DFT results

α-cristobalite SiO2(101) with a single-silanol density of 4.9 nm⁻², band of the O-H stretch of hydrogen-bonded OH bonded to Hf and Si (one mode per cell) at the reacting site before the step O-HfBr3* + H → O-HfBr2* + HBr (earlier: HfBr4 binds at O-H and loses Br as HBr), supercell cross-section 1.6 nm² | GGA-PBEsol (remark: not checked against measurements; rough, from few k-points) | sum of the two in-plane components of the infrared intensity per cell 880 km/mol